First-principles data

| Formula | Case | Method | Remark | ¹¹⁵In nuclear quadrupole coupling constant (C_Q) [MHz] |
|---|---|---|---|---|
| amorphous InGaZnO4 of low density (5.24 g/cm³) | In atom (bonded to 5 O; to 4 O without the defect; 3.15 Å from the defect) at an O vacancy (charge +2; the missing O was bonded to 2 In and 2 Zn; nearest metals Zn at 2.3 Å, Zn at 3.1 Å, In at 3.1 Å and In at 3.2 Å) | HSE06 on r2SCAN geometries | such values missed their lab check, which had only other elements; a learned potential made the glass | 255 |